Computed values

- the gas-phase reaction Ru(CO)4(CNMe) → Ru(CO)3(CNMe) + CO, CNMe: methyl isocyanide: r2SCAN-D4//PBE0-D3(BJ) (remark: this method missed its lab check) bond dissociation enthalpy (BDE) at 298 K 145.4 kJ mol⁻¹
- gas-phase reaction AlH2(OiPr) → AlH(OiPr) + H: ωB97M-V//PBE0-D3(BJ) (remark: not checked against measurements) bond dissociation enthalpy (BDE) at 298 K 360.2 kJ mol⁻¹, reaction free energy at 298 K and 1 bar 325 kJ mol⁻¹, reaction free energy at 500 K and 1 bar 301 kJ mol⁻¹, reaction free energy at 700 K and 1 bar 276 kJ mol⁻¹
- gas-phase reaction Bi(SiMe3)3 → Bi(SiMe3)2 + SiMe3: PBE0-D3(BJ) (remark: not checked against measurements) bond dissociation enthalpy (BDE) at 298 K 234.3 kJ mol⁻¹, ΔS of reaction at T = 298 K and p = 1 bar 203 J/(mol K)
- the gas-phase reaction In(guan) → In + guan, guan: N,N'-diisopropyl-2-dimethylamidoguanidinato: r2SCAN-D4//PBE0-D3(BJ) (remark: not checked against measurements; spin-orbit coupling is treated only roughly) bond dissociation enthalpy (BDE) at 298 K 305.7 kJ mol⁻¹
- gas-phase reaction SeBr2 → SeBr + Br: PBE0-D3(BJ) bond dissociation enthalpy (BDE) at 298 K 200.1 kJ mol⁻¹, ΔS of reaction at T = 298 K and p = 1 bar 115 J/(mol K)
- gas-phase reaction Si5H12 → Si(SiH3)3 + SiH3: PBE0-D3(BJ) bond dissociation enthalpy (BDE) at 298 K 298.6 kJ mol⁻¹, ΔS of reaction at T = 298 K and p = 1 bar 176 J/(mol K)
- gas-phase reaction SO2Cl2 → SOCl2 + O: CCSD(T)//PBE0-D3(BJ) (remark: not checked against measurements) bond dissociation enthalpy (BDE) at 298 K 386.0 kJ mol⁻¹
- gas-phase reaction Ni(EtCp)2 → Ni(EtCp) + EtCp: ωB97M-V//PBE0-D3(BJ) (remark: not checked against measurements) bond dissociation enthalpy (BDE) at 298 K 336.5 kJ mol⁻¹, reaction free energy at 298 K and 1 bar 275 kJ mol⁻¹, reaction free energy at 500 K and 1 bar 232 kJ mol⁻¹, reaction free energy at 700 K and 1 bar 190 kJ mol⁻¹
- gas-phase reaction HfCp(NMe2)3 → Hf(NMe2)3 + Cp: ωB97M-V//PBE0-D3(BJ) (remark: not checked against measurements) bond dissociation enthalpy (BDE) at 298 K 430.2 kJ mol⁻¹, reaction free energy at 298 K and 1 bar 368 kJ mol⁻¹, reaction free energy at 500 K and 1 bar 326 kJ mol⁻¹, reaction free energy at 700 K and 1 bar 284 kJ mol⁻¹
- the gas-phase reaction VH4 → VH3 + H: ωB97M-V//PBE0-D3(BJ) (remark: not checked against measurements) bond dissociation enthalpy (BDE) at 298 K 161.0 kJ mol⁻¹, reaction free energy at 298 K and 1 bar 128 kJ mol⁻¹, reaction free energy at 500 K and 1 bar 105 kJ mol⁻¹, reaction free energy at 700 K and 1 bar 83 kJ mol⁻¹
- gas-phase reaction Ga(NiPr2)3 → Ga(NiPr2)2 + NiPr2: PBE0-D3(BJ) (remark: not checked against measurements) bond dissociation enthalpy (BDE) at 298 K 271.8 kJ mol⁻¹, ΔS of reaction at T = 298 K and p = 1 bar 236 J/(mol K)
- gas-phase reaction Cr(C2H4)(CO)5 → Cr(CO)5 + C2H4: ωB97M-V//PBE0-D3(BJ) (remark: this method missed its lab check) bond dissociation enthalpy (BDE) at 298 K 110.7 kJ mol⁻¹, reaction free energy at 298 K and 1 bar 62 kJ mol⁻¹, reaction free energy at 500 K and 1 bar 28 kJ mol⁻¹, reaction free energy at 700 K and 1 bar -4 kJ mol⁻¹
- the gas-phase reaction In(thd) → In + thd, thd: 2,2,6,6-tetramethyl-3,5-heptanedionato: PBE0-D3(BJ) (remark: not checked against measurements; spin-orbit coupling is treated only roughly) bond dissociation enthalpy (BDE) at 298 K 374.9 kJ mol⁻¹, ΔS of reaction at T = 298 K and p = 1 bar 156 J/(mol K)
- gas-phase reaction PCl2(SH) → PCl2 + SH: r2SCAN-D4//PBE0-D3(BJ) (remark: not checked against measurements) bond dissociation enthalpy (BDE) at 298 K 250.5 kJ mol⁻¹
- gas-phase reaction Co(CO)2(NO)(py) → Co(CO)2(NO) + pyridine, py: pyridine: r2SCAN-D4//PBE0-D3(BJ) (remark: this method missed its lab check; the program warned about an electronic state) bond dissociation enthalpy (BDE) at 298 K 129.2 kJ mol⁻¹
- the gas-phase reaction Co(tfac)2 → Co(tfac) + tfac, tfac: trifluoroacetylacetonato: r2SCAN-D4//PBE0-D3(BJ) (remark: not checked against measurements) bond dissociation enthalpy (BDE) at 298 K 436.7 kJ mol⁻¹